A neutral Sc$_{\mathrm{Ta}}$ center in tetragonal Ba$_{2}$ScTaO$_{6}$ [P4/mmm, No. 123] (40 atoms/cell) was studied in r²SCAN+rVV10, where its net spin moment of the cell equals 2 μB and its largest spin moment on one atom equals 0.200 μB.
Within LDA, a Sb$_{\mathrm{Se}}$ center (3-fold site) in monoclinic As$_{2}$SSe$_{2}$ [C2/m, No. 12] (1/12 substitution) (remark: doubtful: it includes the strain energy of another functional's geometry) is found to have a substitution energy of 1.00 eV.